[DFT-LDA] K6S4Zn (P63mc) (remark: doubtful): hole mass (harmonic mean over directions) = 1.264 m_e
[PBE+U] HfZnO3 (R32), +1.5% uniaxial strain along [0001]: mean electron mass = 0.37 electron masses
[DFT-LDA] MoSe4Sn (P-6m2): energy of formation = -0.3 eV per atom
[DFT (PBE)] L12 Pt3Sn, at 7.5 GPa: density of states within about 0.2 eV of the Fermi level = 0.291 states/eV per atom, mean Fermi velocity = 3.225 10⁵ m/s
[DFT (PBEsol)] HfSe4V (Cmmm), +2% uniaxial strain along [100]: density of states within about 0.2 eV of the Fermi level = 0.640 states/eV per atom, spin polarisation near the Fermi level = 81.65 %, largest spin moment on one atom = 1.106 μB, energy relative to the unstrained cell = 3.098 meV/atom, uniaxial stress, positive in tension = 1.986 GPa
[DFT (PBE)] C3Ge3Si4Zr2 (P3m1) (remark: doubtful: it includes the strain energy of another functional's geometry): energy of formation = 0.1 eV per atom
[DFT (PBEsol)] Al2GaN3 (P3m1), on the lattice of InAl2N3: mean distance to the nearest neighbour = 1.976 Å, mean distance from the Ga site to its 4 nearest neighbours = 2.011 Å
[DFT-LDA] pyrite-type ruthenium disulphide (Pa-3), started as P1: computed smallest direct gap = 0.978 eV [experiment: smallest direct gap 1.85 eV]